N at the Σ3 (111)[1-10] symmetric tilt grain boundary in bcc Mo, most stable interstitial site, one solute atom per 0.69 nm²
functional: r2SCAN meta-GGA
remark: this method missed its lab check
ΔE_seg from a bulk Mo interstitial site (negative = attractive): -2.46 eV

gas-phase reaction NbCl → Nb + Cl
functional: a collision-limit estimate on ωB97M-V//PBE0-D3(BJ)
remark: not checked against measurements; spin-orbit coupling is treated only roughly
upper-limit estimate of log10(k∞ / s⁻¹) at T = 200 °C: -33.6
upper-limit estimate of log10(k∞ / s⁻¹) at T = 300 °C: -25.1
upper-limit estimate of log10(k∞ / s⁻¹) at T = 400 °C: -19.2

Pca2_1 HfO₂ (101) slab in vacuum (8 cation layers), c as the polar axis, negative surface decorated with H⁺ and positive surface with OH⁻, 1 of each per 1×2 cell of area 73 Å²
functional: one-shot HSE06 on r2SCAN+rVV10 orbitals and geometries
remark: not checked against measurements
relative energy of the parent bulk polymorph, referenced to bulk monoclinic P21/c: 71.9 meV per cation

Ti in place of one Co atom 2.1 Å below the Al/Co-terminated CoAl(110) surface
functional: rev-vdW-DF2
remark: this method missed its lab check on pure metals
incorporation energy of Ti in place of Co with respect to crystalline Ti and ferromagnetic crystalline Co: 0.41 eV
ΔE_seg (this site minus the equivalent site at 4.1 Å depth): -1.24 eV

cubic scandium oxide, Pᵢ
functional: r2SCAN meta-GGA
remark: the guest may have taken a host atom's site
nearest-neighbor P-Sc distance (charge state -3): 2.26 angstrom

In-Ga-Zn oxide (amorphous, 4:1:1 metal atomic ratio), O vacancy holding one H (charge 0; as H on metal; the missing O was bonded to 2 In, 1 Ga and 1 Zn; nearest metals Zn at 1.9 Å, In at 1.9 Å, Zn at 2.7 Å, In at 2.7 Å and In at 3.5 Å)
functional: r2SCAN meta-GGA
remark: not checked against measurements; a learned potential made the glass; it may ionize in a larger cell; this form is never the stable one in HSE06
standard deviation σ of the entire In, Ga and H hyperfine pattern in ESR: 155.1 mT
square root of the second central moment of the full EPR spectrum due to In, Ga and H hyperfine interactions without the nucleus contributing most: 15.8 mT
PR_spin (fraction of cell, ≈170 atoms): 0.060

pristine (1̄11) facet of m-ZrO₂, surface Zr atom (bonded to 6 O, and to O of the adsorbate; 1.4 Å below the adsorbate-free surface's top heavy atom; one of 2 alike) beside reacted hexafluoroacetylacetone (enol) (split into C5HF6O2 (on Zr) and H (on O)), at a coverage of 0.75/nm²
functional: r2SCAN ΔSCF on r2SCAN+rVV10 geometries
remark: its lab check passed, but had no case like this; its calibration, in a metal, may not carry over; other products may be lower; less sure for a transition metal in a compound
Zr 3d5/2 BE (vs. E_vac of the adsorbate-free surface, one-point calibration to experiment): 186.84 eV

co-substituted orthorhombic Hf₀.₅Zr₀.₅O₂ (space group Pbcn, No. 60) with 6.25% Y occupancy of the cation sites and 3.12% F occupancy of the anion sites, zero stress, one Hf₁₅Zr₁₅Y₂O₆₂F₂ special quasirandom structure (SQS)
functional: DFT (PBEsol)
remark: not checked against measurements
pseudocubic short-axis length: 4.981 angstrom
intermediate axis length of the pseudocubic unit cell: 5.208 angstrom
longest pseudocubic lattice parameter: 5.686 angstrom

gas-phase dissociative ionization e⁻ + CF3CH=CHCF3 → CF3CHCH⁺ + CF3 + 2 e⁻, parent molecule: (E)-1,1,1,4,4,4-hexafluoro-2-butene
functional: CCSD(T)//ωB97X-D3(BJ)
thermodynamic threshold energy at 0 K: 13.98 eV

SiN(CH₃)₂(a) → N(CH₃)₂(a) + Si(a) on the W(110) facet
functional: rev-vdW-DF2
TS N···Si distance (bond cleavage): 2.65 angstrom
abs(ν_imag) at the TS, rigid slab: 105 cm-1
net Bader charge of the adsorbate at the transition state: -0.53 e
zero-point energy contribution to the forward activation barrier: -0.05 eV

Ni_2 cluster on the clean Ti-terminated TiN(111) surface, lowest total energy among the structures sampled, no cluster-surface reaction
functional: RPBE
remark: the same calculation in r2SCAN+rVV10 missed its lab check; the program warned about an electronic state; the slab's magnetism may be an artefact
cluster binding energy per atom vs. separated adatoms on the surface (positive = bound): 0.07 eV
energy cost of splitting off one atom as an isolated adatom: 0.15 eV
energy per atom relative to the bulk metal: -0.09 eV
per-atom atomisation energy of the adsorbed cluster into gas-phase atoms, leaving the clean slab: 4.22 eV

hydroxylated rutile SnO2(110), with 4.7 terminal OH and 4.7 bridging OH per nm², reaction O-H* + SiMe3(NMe2) → O-SiMe3* + HNMe2 (SiMe3(NMe2) = (dimethylamino)trimethylsilane), 1.29 nm² of surface per supercell
functional: rev-vdW-DF2//r2SCAN+rVV10
remark: r2SCAN+rVV10 missed its lab check on barriers; a lower path may exist; a lower, reacted state exists; sensitive to the slab's thickness
activation energy Ea referenced to the adsorbed state: 0.77 eV